{"formula": "AgCuSn", "sg": "I4/mmm", "case": "(100) surface, 6.2 Å film", "xc": "BEEF-vdW", "work function φ [eV]": 4.50}
{"formula": "HfTiInN", "sg": "P3̄m1", "case": "(112̄0) surface, film 7.9 angstroms in thickness", "xc": "r2SCAN+SOC", "work function φ [eV]": 3.47}
{"formula": "Ti₃AgS₆", "sg": "R3̄", "case": "(112̄0) surface, film 8.8 angstroms in thickness", "xc": "DFT-PBEsol", "work function φ [eV]": 5.39}
{"formula": "VCoNi₂Si₅", "sg": "Imm2", "case": "(100) surface, film 5.7 angstroms in thickness", "xc": "DFT-r2SCAN", "work function φ [eV]": 4.84}
{"formula": "Hf₃Si₂", "case": "(101)-oriented slab, around 8 Å in thickness", "xc": "vdW-DF3-opt2", "work function φ [eV]": 4.01}
{"formula": "Ru2CoAl2", "sg": "I4/mmm", "case": "(101) surface, 9.0 Å film", "xc": "DFT-PBEsol", "work function φ [eV]": 4.36}
{"formula": "Ta₃GeSi₅", "sg": "C2", "case": "(001) surface, film 19.8 angstroms in thickness", "xc": "rev-vdW-DF2", "remark": "doubtful: the cell may not be fully relaxed", "work function φ [eV]": 4.65}
{"formula": "La3Pt3P2", "case": "(001) film, about 8 Å thick (on the ordered crystal's own axes), with Ag for the outermost Pt", "xc": "DFT-HSE06", "work function φ [eV]": 3.41}
{"formula": "Ti₂Mo₂Rh", "sg": "I4/mmm", "case": "(110) surface, film 4.4 angstroms in thickness", "xc": "DFT-r2SCAN", "work function φ [eV]": 4.30}
{"formula": "Co₂NiCu", "sg": "I4̄m2", "case": "(100) surface, film 3.5 angstroms in thickness", "xc": "DFT-PBEsol", "work function φ [eV]": 4.91}
{"formula": "BaVS3", "sg": "Cmc21", "case": "(010) surface, 22.8 Å film", "xc": "HSEsol", "remark": "doubtful: this k-mesh is coarse for a metal", "work function φ [eV]": 3.93}
{"formula": "LuNi", "case": "(010)-oriented slab, around 8 Å in thickness", "xc": "DFT-r2SCAN", "work function φ [eV]": 3.70}
{"formula": "Sr₃ZnIn", "sg": "Cmcm", "case": "(010) surface, film 10.8 angstroms in thickness", "xc": "v2-sregTM", "work function φ [eV]": 2.66}
{"formula": "ZrPdIn₂", "sg": "P4/mmm", "case": "(110) surface, film 6.8 angstroms in thickness", "xc": "DFT-PBEsol", "work function φ [eV]": 4.20}
{"formula": "ThFe2Ge2", "sg": "I4/mmm", "case": "(101) surface, 11.3 Å film", "xc": "DFT-r2SCAN", "work function φ [eV]": 4.63}
{"formula": "PtNi₂B", "sg": "Cmcm", "case": "(010) surface, film 8.3 angstroms in thickness", "xc": "DFT-r2SCAN", "work function φ [eV]": 5.24}
{"formula": "SrAuAg", "sg": "P-6m2", "case": "(11-20) surface, 7.1 Å film", "xc": "DFT-PBEsol", "remark": "doubtful", "work function φ [eV]": 3.52}
{"formula": "Zr₆Al₂P", "sg": "P6̄2m", "case": "(101̄0) surface, film 6.5 angstroms in thickness", "xc": "MS-B86bl", "work function φ [eV]": 3.58}
{"formula": "YRhAu₂", "sg": "I4̄m2", "case": "(100) surface, film 8.3 angstroms in thickness", "xc": "DFT (LDA)", "work function φ [eV]": 3.86}
{"formula": "LaCo₄B₄", "sg": "P4₂/n", "case": "(001) surface, film 7.5 angstroms in thickness", "xc": "MS-PBEl", "work function φ [eV]": 3.55}
{"formula": "HfTiMnRh", "sg": "P4mm", "case": "(110) surface, film 4.4 angstroms in thickness", "xc": "DFT-r2SCAN", "remark": "doubtful", "work function φ [eV]": 4.09}
{"formula": "D019 TiCo₃", "case": "(0001) surface, film 8.2 angstroms in thickness", "xc": "DFT-r2SCAN", "remark": "doubtful", "work function φ [eV]": 5.00}
{"formula": "SrB₆ (strontium boride)", "sg": "Pm3̄m", "case": "(110) surface, film 5.9 angstroms in thickness", "xc": "DFT-PBEsol", "remark": "doubtful", "work function φ [eV]": 4.89, "expt.": "SrB6 (Pm-3m): work function = 2.67 eV (Richardson constant 0.14 A/cm2K2)"}
{"formula": "HfZrS₂Te₂", "case": "neutral Zr-site vacancy in a sheet, supercell of 36 atoms", "xc": "DFT-PBEsol", "remark": "doubtful", "work function φ [eV]": 5.51}